* MgHgTe2 (C2/c): DFT (PBEsol) volume 30.2 Å³/atom
* ZrAuSn (P-6m2): DFT (r2SCAN) density of states within about 0.2 eV of the Fermi level 0.518 states/eV per atom, energy relative to the Pnma structure 24.98 meV/atom
* M-type lutetium tantalate, biaxial ε_∥ = -1%, (100) plane: DFT (r2SCAN) (remark: doubtful) electron effective mass 1.62 m_e
* Gd₃Zr₂AlSn₃ (No. 193): PBE+U lattice constant a 9.175 Å, lattice constant c 6.202 Å
* CdHg2Zn2Se5 (R3m), R3m order with 12% unlike pairs: Stillinger-Weber (force field) shear modulus (Hill average) 24.23 GPa, Young's modulus (Hill average) 63.80 GPa, elastic constant C11 100.8 GPa, elastic constant C12 44.10 GPa, elastic constant C13 36.80 GPa, elastic constant C33 87.44 GPa
* Co₅Al₆ (No. 71), uniaxial strain ε = -0.8% along [100]: DFT (r2SCAN) density of states within about 0.4 eV of the Fermi level 0.397 states/eV per atom, energy relative to the unstrained cell 0.769 meV/atom, uniaxial stress, positive in tension -2.551 GPa
* Sr2MnO3 (C2/c), +2% biaxial strain in the (001) plane, other dimensions held: DFT (r2SCAN) (remark: not the ground state) largest spin moment on one atom 4.301 μB, energy relative to the unstrained cell 6.897 meV/atom, mean in-plane stress, positive in tension 3.617 GPa
* Y₃MnAl₃SiGe (No. 174), non-spin-polarized: hybrid DFT (HSE06) (remark: doubtful: it includes the strain energy of another functional's geometry) energy relative to the ferromagnetic start 1827 meV per Mn atom